compound & symmetry & system & functional & mean density of states in a window of roughly ±0.4 eV centred on E$_{F}$ [states/eV per atom] \\
\hline
W & Im-3m & La substituting for W, 12.5% La & AM05 & 0.620 \\
TiZr$_{3}$Hf$_{3}$N$_{8}$ & R$\bar{3}$m & - & PBEsol & 0.240 \\
NiTi$_{5}$Zr$_{2}$Si$_{8}$ & Pm & neutral Zr vacancy (5-fold site), 32-atom host supercell & GAM & 0.578 \\
YMg$_{6}$Ca & P$\bar{6}$m2 & neutral Mg vacancy (site 2 of 2), 48-atom host supercell & HSE03 & 0.605 \\